First-principles data

Calculations on a neutral Ge vacancy in Ge3Si3N8 (P-6) (28-atom cell, from the pure elements) with MACE-MPA-0 (machine-learned potential) yield a formation energy of 9.25 eV.
Calculations on a neutral W vacancy (site 2 of 2) in a sheet of NbW2S3Se3 (27-atom cell, from the pure elements) with optB88-vdW (remark: doubtful: it includes the strain energy of another functional's geometry) yield a formation energy of 4.45 eV.
Calculations on a neutral Se vacancy in LiSbSe2 (R-3m, #166) (28-atom cell, from the pure elements) with PBE+D3(BJ) (remark: doubtful: it includes the strain energy of another functional's geometry) yield a formation energy of 2.00 eV.
Calculations on a neutral Sc antisite on the In site in ScInAl2N4 (I-4, #82) (32-atom cell, from the pure elements) with r²SCAN (remark: doubtful: it includes the strain energy of another functional's geometry) yield a formation energy of -3.21 eV.
Calculations on a neutral O vacancy (next to 1 Al and 1 Ta) in Ba2AlTaO6 (barium aluminum tantalate) (P4/mmm, #123) (40-atom cell, from the pure elements) with r²SCAN yield a formation energy of 6.22 eV.
Calculations on a neutral O vacancy (site 1 of 4) in andalusite (Al2SiO5) (32-atom cell, from the pure elements) with r²SCAN (remark: doubtful) yield a formation energy of 6.44 eV.
Calculations on a neutral Rb vacancy in RbMnSb (P4/nmm) (under -1.5% of biaxial strain in the (001) plane (on the ordered crystal's own axes), 24-atom cell, from the pure elements) with GGA-PBE (remark: doubtful: it includes the strain energy of another functional's geometry) yield a formation energy of 1.25 eV.
Calculations on a neutral Zr vacancy in ZrTiNO (R3m) (28-atom cell, from the pure elements) with SevenNet-0 (machine-learned potential) yield a formation energy of 0.48 eV.
With GGA-PBEsol, we obtain for a neutral Fe vacancy (site 1 of 3) in MgHfRe2Fe2 (Pm, #6) (36-atom cell, from the pure elements) a formation energy of 2.38 eV.
With GGA-PBEsol, we obtain for a neutral Cd-on-Na antisite (site 1 of 2) in Na3Li3CdBr8 (C2/m) (30-atom cell, from the pure elements) a formation energy of 3.22 eV.
With r²SCAN, we obtain for a neutral W vacancy in WMoC (P2_12_12, #18) (24-atom cell, from the pure elements) a formation energy of 2.10 eV.
With r²SCAN, we obtain for the neutral H interstitial in NiAs-type SnCu (32-atom cell, Cu-rich) (remark: doubtful: it includes the strain energy of another functional's geometry) a formation energy of 0.95 eV.
Calculations on a neutral O vacancy (2-fold site) in BaAl2B2O7 (R32, #155) (48-atom cell, from the pure elements) with GGA-PBEsol yield a formation energy of 5.51 eV.
Calculations on a neutral Se vacancy (site 1 of 3) in In3GaSe3S (P3m1) (32-atom cell, from the pure elements) with PET-OMat-S+D3(BJ) (machine-learned potential) yield a formation energy of 2.13 eV.
With PET-OMAD-S (machine-learned potential), we obtain for the neutral Li interstitial in Ba3ZrSn2O9 (P4/mmm, #123) (30-atom cell, from the pure elements) a formation energy of 0.43 eV.
Calculations on a neutral Se vacancy (site 4 of 7) in BaGa4Se7 (BGSe) (Pc, #7) (24-atom cell, from the pure elements) with MACE-MPA-0 (machine-learned potential) yield a formation energy of 2.61 eV.
With SevenNet-l3i5+D3(BJ) (machine-learned potential), we obtain for a neutral S vacancy (site 2 of 3) in Hf2TiS6 (P-3m1, #164) (36-atom cell, from the pure elements) a formation energy of 2.36 eV.
With optB86b-vdW, we obtain for a neutral Mg vacancy (site 2 of 2) in Mg2TiGeO6 (R3, #146) (40-atom cell, from the pure elements) (remark: doubtful: it includes the strain energy of another functional's geometry) a formation energy of 9.10 eV.
With GGA-PBEsol, we obtain for a neutral Al vacancy in CeAl2 (cerium dialuminide) (Fd-3m, #227) (24-atom cell, Al-rich) a formation energy of 2.07 eV.
Calculations on a neutral Si vacancy in CuGa2SiN4 (P-6m2, #187) (32-atom cell, from the pure elements) with PBE+D3 (remark: doubtful: it includes the strain energy of another functional's geometry) yield a formation energy of 8.16 eV.
With LDA, we obtain for a neutral Pt vacancy (next to 4 S and 2 Se) in Pt3S2Se4 (C2/m) (27-atom cell, from the pure elements) (remark: doubtful: it includes the strain energy of another functional's geometry) a formation energy of 3.07 eV.
Calculations on a neutral Ga vacancy (next to 2 As and 2 Bi) in Ga3AsBi2 (Cm, #8) (30-atom cell, from the pure elements) with GGA-PBE (remark: doubtful: it includes the strain energy of another functional's geometry) yield a formation energy of 1.07 eV.
Calculations on a neutral Ge vacancy (site 3 of 4) in ordered Ge0.7Si0.3 (Cm, #8) (30-atom cell, Ge-rich) with LDA (remark: doubtful: it includes the strain energy of another functional's geometry) yield a formation energy of 2.87 eV.
With PW91, we obtain for a neutral Mg-on-Ta antisite in Mg2TaMoO6 (R3) (40-atom cell, from the pure elements) (remark: not the ground state; doubtful: it includes the strain energy of another functional's geometry) a formation energy of -0.03 eV.
Calculations on a neutral Rb antisite on the K site in KRb2Au3Sb2 (R-3m, #166) (32-atom cell, from the pure elements) with PET-OMat-S (machine-learned potential) yield a formation energy of -0.10 eV.
Calculations on a neutral Ga vacancy (site 1 of 2) in monoclinic gallium(III) selenide (30-atom cell, Se-rich) with GGA-PBEsol yield a formation energy of 1.49 eV.
Calculations on a neutral Sb-on-Al antisite in AlSb (F-43m) (32-atom cell, Sb-rich) with GGA-PBEsol (remark: doubtful: it includes the strain energy of another functional's geometry) yield a formation energy of 1.25 eV.
With MACE-MPA-0 (machine-learned potential), we obtain for the neutral O interstitial in Hf2Zr2C3N (R-3m, #166) (32-atom cell, from the pure elements) a formation energy of 0.23 eV.
Calculations on a neutral Al vacancy in AgCuAl (Imm2, #44) (27-atom cell, from the pure elements) with r²SCAN (remark: doubtful: it includes the strain energy of another functional's geometry) yield a formation energy of 1.10 eV.
Calculations on a neutral H interstitial in MgZnSe2 (R-3m) (28-atom cell, from the pure elements) with r²SCAN yield a formation energy of 1.52 eV.
Calculations on a neutral As vacancy (site 1 of 2) in ordered GaP0.4As0.6 (I-4m2, #119) (30-atom cell, from the pure elements) with GGA-PBE yield a formation energy of 3.10 eV.
Calculations on a neutral Ge vacancy (site 4 of 4) in ordered Ge0.4Si0.6 (Imm2, #44) (30-atom cell, Ge-rich) with GGA-PBE yield a formation energy of 3.03 eV.